Computed values

formula  system  functional  remark  NQCC C_Q for ²H [MHz]  η_Q
amorphous InGaZnO4 quenched at 270 K/ps  H atom (neighbours Ga at 1.63 Å (which has 3 O), In at 2.29 Å (4 O), In at 2.34 Å (5 O); nearest O at 2.64 and 2.65 Å) at an O vacancy holding one H (charge +1; as H on metal; the missing O was bonded to 2 In, 1 Ga and 1 Zn; nearest metals Ga at 1.8 Å, In at 2.2 Å, In at 2.3 Å, Zn at 2.4 Å and In at 3.6 Å)  HSE06 on r2SCAN geometries  such values missed their lab check, which had only other elements; a learned potential made the glass  0.060  0.16